Computed values

N on Si's site near the interface of pseudomorphic Si0.75Ge0.25 on Si(001), 0.3 Å deep on the Si side of interface 1, 4 Si bonds at the site; HSE (remark: one site in one model; this method missed its lab check); vertical level above valence band of Si0.75Ge0.25 (charge 0 to -1) 0.80 eV; relaxation energy after the vertical transition (charge 0 to -1) 0.19 eV; vertical level above valence band of Si0.75Ge0.25 (charge -1 to 0) 0.32 eV; relaxation energy after the vertical transition (charge -1 to 0) 0.29 eV; mass-weighted displacement ΔQ between the charge states (0/-1) 2.2 amu^½ Å